Compound & Space group & Case & Theory & Total spin population on the C atoms [electrons] & Total spin population on the F atoms [electrons] & Total spin population on the Si atoms [electrons] \\
\hline
4H-SiC & P63mc & C on Si's site next to F on C's site, 4H polytype, charge +2, spin 1/2, on the hexagonal site of Si and the quasi-cubic site of C, about Cs symmetry & DD-PBE0 on HSE06 geometries & 0.67 & 0.03 & 0.30 \\